Computed values

| formula | case | method | remark | result |
|---|---|---|---|---|
| HfO2/SiO2 gate stack on Si0.75Ge0.25(001) biaxially strained to Si | Si atom (bonded to 2 H at 1.48 to 1.49 Å, 1 O at 1.64 Å and 1 Ge at 2.39 Å; bonded to the added H; 0.1 Å into the amorphous SiO2 from the Si0.75Ge0.25/SiO2 interface at the channel's lower face) at interstitial H (charge +1; 1.4 Å into the amorphous SiO2 from the Si0.75Ge0.25/SiO2 interface at the channel's lower face) in a stack | PBEsol ΔSCF on HSE06 geometries | atoms' shifts narrowly missed their lab check; one small model of the interface; the alloy is an ordered stand-in; not converged with the cell's size; the frozen core made Si's shifts 12% too large in test molecules; includes this model's interface dipole | Si 2p core-level shift relative to the mean binding energy inside defect-free Si0.75Ge0.25 1.09 eV; initial-state Si 2p CLS vs. the mean line of the defect-free Si0.75Ge0.25 interior 0.54 eV; Si 2p CLS, final-state term (zero at the mean line inside defect-free Si0.75Ge0.25) 0.55 eV |
| Al2O3 on Si(001) | Si atom (bonded to 1 O at 1.63 Å and 3 Si at 2.35 to 2.43 Å; 3.5 Å from the defect's centre; 0.7 Å into the Si from the interface) at an O vacancy with added 2 H (charge +2; 1.0 Å into the amorphous Al2O3 from the interface) in a stack | r2SCAN ΔSCF on HSE06 geometries | atoms' shifts narrowly missed their lab check; one small model of the interface; includes a wider rearrangement of the stack; the passivant doesn't stay bonded at the defect; the frozen core made Si's shifts 12% too large in test molecules | Si 2p core-level shift (CLS) referenced to the same atom in the defect-free cell -1.53 eV |
| (001)Si/HfO2 structure | Si atom (bonded to 1 O at 1.62 Å, 1 N at 1.84 Å and 2 Si at 2.41 to 2.44 Å; bonded to the added N; 0.8 Å into the Si from the interface) at a Si dangling bond (backed by three Si) with N in place of the Si (charge 0; 1.2 Å into the Si from the interface) in a stack | PBEsol ΔSCF on HSE06 geometries | atoms' shifts narrowly missed their lab check; one small model of the interface; the frozen core made Si's shifts 12% too large in test molecules | Si 2p core-level shift (CLS) referenced to the same atom in the defect-free cell 0.57 eV; Si 2p chemical shift due to initial-state effects, relative to the same atom in the defect-free system 0.46 eV; Si 2p ΔBE, final-state part (with defect minus without, same atom) 0.11 eV |
| SiO2/Si(001) (biaxial strain: 1.5%, compressive) | Si atom (bonded to 3 Si at 2.34 to 2.37 Å; 2.2 Å from the defect's centre; 3.3 Å into the Si from the interface) at a Si vacancy (charge 0; 2.1 Å into the Si from the interface) in a stack | HSE06 ΔSCF | atoms' shifts narrowly missed their lab check; one small model of the interface; the frozen core made Si's shifts 12% too large in test molecules | Si 2p core-level shift (CLS) referenced to the same atom in the defect-free cell -1.04 eV |
| AlN | scandium dopant on an aluminum site next to a silicon dopant on an aluminum site, charge +1, atom: Si with 4 N at 1.75 to 1.78 Å, part of the defect | HSE06 ΔSCF on r2SCAN geometries | such values missed their lab check; the frozen core may make Si's shifts 10 to 20% too large | ΔEB(Si 2p) relative to Si_Al (q = +1) -0.12 eV |
| HfO2/SiO2 on Si0.5Ge0.5(001) strained to Si | Si atom (bonded to 2 Si at 2.40 to 2.44 Å and 1 Ge at 2.46 Å; 0.0 Å from the defect's centre; 0.2 Å into the Si0.5Ge0.5 from the Si0.5Ge0.5/SiO2 interface at the channel's upper face) at a Si dangling bond (backed by two Si and one Ge) (charge -1; 0.2 Å into the Si0.5Ge0.5 from the Si0.5Ge0.5/SiO2 interface at the channel's upper face) in a stack | r2SCAN ΔSCF on HSE06 geometries | atoms' shifts narrowly missed their lab check; one small model of the interface; the alloy is an ordered stand-in; the frozen core made Si's shifts 12% too large in test molecules | Si 2p core-level shift relative to the mean binding energy inside defect-free Si0.5Ge0.5 -1.15 eV |
| coherently strained Si0.5Ge0.5 on (001) silicon | Si atom (bonded to 3 Si at 2.33 to 2.35 Å and 1 Ge at 2.38 Å; 3.0 Å from the defect's centre; 0.7 Å into the Si0.5Ge0.5 from the interface) at interstitial H (charge +1; at the interface) in a stack | HSE06 ΔSCF | atoms' shifts narrowly missed their lab check; one small model of the interface; the frozen core made Si's shifts 12% too large in test molecules | Si 2p core-level shift relative to the mean binding energy inside defect-free Si0.5Ge0.5 0.33 eV |
| (001)Si/Si3N4 structure | Si atom (bonded to 1 N at 1.78 Å and 3 Si at 2.36 to 2.55 Å; 2.5 Å from the defect's centre; 1.5 Å into the Si from the interface) at a Si vacancy (charge -1; spin moment 1 μB; 3.8 Å into the Si from the interface) in a stack | HSE06 ΔSCF | atoms' shifts narrowly missed their lab check; one small model of the interface; the mean of any spin-split line; atoms move off their sites; the frozen core made Si's shifts 12% too large in test molecules | ΔEB(Si 2p) referenced to the mean EB inside the Si without the defect 0.17 eV |
| SiO2 with an underlying Si3N4 layer | Si atom (bonded to 2 O at 1.64 to 1.65 Å, 1 N at 1.70 Å and 1 Si at 2.38 Å; 1.5 Å from the defect's centre; 0.4 Å into the amorphous SiO2 from the interface) at an O vacancy (charge -1; spin moment 1 μB; 0.4 Å into the amorphous SiO2 from the interface) in a stack | HSE06 ΔSCF | atoms' shifts narrowly missed their lab check; one small model of the interface; the mean of any spin-split line; the carrier is trapped on other atoms nearby; the frozen core made Si's shifts 12% too large in test molecules; includes this model's interface dipole | ΔBE(Si 2p) vs. the interior mean of defect-free amorphous Si3N4 -0.79 eV |
| pseudomorphic Ge on Si(001) | Si atom (bonded to 1 H at 1.65 Å, 2 Si at 2.33 Å and 2 Ge at 2.37 to 2.57 Å; bonded to the added H; 1.0 Å into the Si from the interface) at interstitial H (charge -1; 1.9 Å into the Si from the interface) in a stack | r2SCAN ΔSCF on HSE06 geometries | atoms' shifts narrowly missed their lab check; one small model of the interface; the frozen core made Si's shifts 12% too large in test molecules | Si 2p core-level shift (CLS) referenced to the same atom in the defect-free cell -0.41 eV |
| atomistic model 2 of the all-amorphous SiO2-on-InGaZnO4 stack | Si atom (bonded to 3 O at 1.63 to 1.65 Å and 1 Si at 2.37 Å; 1.4 Å from the defect's centre; 5.6 Å into the amorphous SiO2 from the interface) at an O vacancy (charge 0; 5.7 Å into the amorphous SiO2 from the interface) in a stack | PBEsol ΔSCF on HSE06 geometries | atoms' shifts narrowly missed their lab check; one small model of the interface; the frozen core made Si's shifts 12% too large in test molecules | ΔBE(Si 2p) vs. the interior mean of defect-free amorphous SiO2 -0.35 eV; initial-state (IS) core-level shift ΔEIS of Si 2p, with the mean binding energy inside the defect-free amorphous SiO2 taken as zero 0.05 eV; final-state term in ΔEB(Si 2p), taking the interior mean of the defect-free amorphous SiO2 as zero -0.40 eV |
| SiO2 on polar GaN surfaces | Si atom (bonded to 4 O at 1.61 to 1.63 Å; 2.9 Å from the defect's centre; 5.3 Å into the amorphous SiO2 from the interface at the N face (000-1) of GaN) at an O vacancy (charge +2; 2.7 Å into the amorphous SiO2 from the interface at the N face (000-1) of GaN) in a stack | r2SCAN ΔSCF on HSE06 geometries | atoms' shifts narrowly missed their lab check; one small model of the interface; the frozen core made Si's shifts 12% too large in test molecules | ΔBE(Si 2p) vs. the interior mean of defect-free amorphous SiO2 0.60 eV |
| Si(001)/SiO2/Hf0.5Zr0.5O2 stack | Si atom (bonded to 4 O at 1.59 to 1.77 Å; 2.9 Å from the defect's centre; 1.5 Å into the amorphous SiO2 from the Si/SiO2 interface at the channel's lower face) at an O vacancy (charge +2; 2.3 Å into the amorphous SiO2 from the SiO2/Hf0.5Zr0.5O2 interface nearest the channel's lower face) in a stack | PBEsol ΔSCF on HSE06 geometries | atoms' shifts narrowly missed their lab check; one small model of the interface; includes a wider rearrangement of the stack; atoms move off their sites; the frozen core made Si's shifts 12% too large in test molecules; includes this model's interface dipole | ΔEB(Si 2p) referenced to the mean EB inside the Si without the defect 4.01 eV; initial-state term of the Si 2p XPS chemical shift, measured from the mean peak position within the Si layer of the defect-free model 2.31 eV; Si 2p final-state shift, referenced to the mean peak position in the interior of the pristine Si 1.70 eV |
| a-Hf0.5Zr0.5O2 on a-SiO2 | Si atom (bonded to 4 O at 1.58 to 1.65 Å; 3.3 Å from the defect's centre; 0.7 Å into the amorphous SiO2 from the interface) at interstitial H (charge -1; 0.5 Å into the amorphous SiO2 from the interface) in a stack | HSE06 ΔSCF | atoms' shifts narrowly missed their lab check; one small model of the interface; includes a wider rearrangement of the stack; the frozen core made Si's shifts 12% too large in test molecules | Si 2p core-level shift (CLS) referenced to the same atom in the defect-free cell 0.40 eV |
| GaAs | sulfur dopant on an arsenic site next to a silicon dopant on an arsenic site, charge 0, atom: Si with 4 Ga at 2.37 to 2.39 Å, part of the defect | r2SCAN ΔSCF | such values missed their lab check; one k-point can split like atoms by about 0.3 eV; the frozen core may make Si's shifts 10 to 20% too large | ΔEB(Si 2p) relative to Si_Ga (q = +1) -2.70 eV; Si 2p initial-state CLS vs. Si_Ga (q = +1) -2.65 eV; final-state relaxation contribution to the Si 2p BE shift (reference: Si on the Ga sublattice at charge +1) -0.05 eV |
| amorphous SiO2 capacitor with TiN(001) electrodes and 1.7 excess O atoms per nm² | Si atom (bonded to 2 O at 1.66 to 1.75 Å, 1 N at 1.90 Å and 1 Ti at 2.57 Å; 3.4 Å from the defect's centre; 2.0 Å into the amorphous SiO2 from the electrode's outer plane) at F on O's site (2.0 Å into the amorphous SiO2 from the electrode's outer plane) in a stack | LAK ΔSCF on r2SCAN geometries | atoms' shifts narrowly missed their lab check; one small model of the interface; the shift's zero is unsure by a few tenths of an eV; the frozen core made Si's shifts 12% too large in test molecules | Si 2p BE shift (reference: mean peak position in defect-free amorphous SiO2, 3–5.5 Å from the metal) -2.31 eV |
| m-HfO2(001) on a-SiO2 | Si atom (bonded to 3 O at 1.60 to 1.63 Å and 1 Si at 2.37 Å; 1.3 Å from the defect's centre; 4.0 Å into the amorphous SiO2 from the interface) at an O vacancy (charge 0; 4.6 Å into the amorphous SiO2 from the interface) in a stack | HSE06 ΔSCF | atoms' shifts narrowly missed their lab check; one small model of the interface; the frozen core made Si's shifts 12% too large in test molecules | ΔBE(Si 2p) vs. the interior mean of defect-free amorphous SiO2 -1.20 eV |
| (001)Si/Si4O5N2 structure | Si atom (bonded to 3 O at 1.59 to 1.84 Å and 1 N at 1.67 Å; 2.8 Å from the defect's centre; 2.2 Å into the amorphous Si4O5N2 from the interface) at an O vacancy (charge +1; spin moment 1 μB; 4.7 Å into the amorphous Si4O5N2 from the interface) in a stack | HSE06 ΔSCF | atoms' shifts narrowly missed their lab check; one small model of the interface; the mean of any spin-split line; atoms move off their sites; a bond of the stack has broken; the frozen core made Si's shifts 12% too large in test molecules; includes this model's interface dipole | ΔEB(Si 2p) referenced to the mean EB inside the Si without the defect 4.53 eV |
| monolayer MoS2 capped with amorphous SiO2 | Si atom (bonded to 3 O at 1.61 to 1.65 Å and 1 Si at 2.43 Å; 1.4 Å from the defect's centre; 7.1 Å into the amorphous SiO2 from the other interface) at an O vacancy (charge 0; 7.6 Å into the amorphous SiO2 from the interface) in a stack | PBEsol ΔSCF on HSE06+D3(BJ) geometries | atoms' shifts narrowly missed their lab check; one small model of the interface; the frozen core made Si's shifts 12% too large in test molecules | ΔBE(Si 2p) vs. the interior mean of defect-free amorphous SiO2 -0.66 eV; initial-state (IS) core-level shift ΔEIS of Si 2p, with the mean binding energy inside the defect-free amorphous SiO2 taken as zero -0.17 eV; final-state term in ΔEB(Si 2p), taking the interior mean of the defect-free amorphous SiO2 as zero -0.49 eV |
| SiO2/strained-Si0.75Ge0.25(001) (in-plane lattice constant of Si) | Si atom (bonded to 4 Si at 2.34 to 2.63 Å; 2.1 Å from the defect's centre; 3.5 Å into the Si0.75Ge0.25 from the interface) at a Ge vacancy (charge 0; 2.1 Å into the Si0.75Ge0.25 from the interface) in a stack | r2SCAN ΔSCF on HSE06 geometries | atoms' shifts narrowly missed their lab check; one small model of the interface; the alloy is an ordered stand-in; the frozen core made Si's shifts 12% too large in test molecules | Si 2p core-level shift (CLS) referenced to the same atom in the defect-free cell -0.47 eV |
| 4H-SiC | sulfur dopant on a carbon site next to a sulfur dopant on a carbon site, 4H polytype, charge 0, on the C site with 4 Si at 1.89 Å and the C site with 4 Si at 1.88 to 1.90 Å, atom: Si with 2 C at 1.81 Å, 2 S at 2.12 to 2.54 Å and 2 Si at 2.43 to 2.44 Å, 2.1 Å from the defect | PBEsol ΔSCF on r2SCAN geometries | such values missed their lab check; the frozen core may make Si's shifts 10 to 20% too large | Si 2p binding energy shift with respect to the corresponding site in the pristine bulk -0.65 eV; Si 2p binding energy minus its site-averaged value in the defect-free lattice -0.63 eV |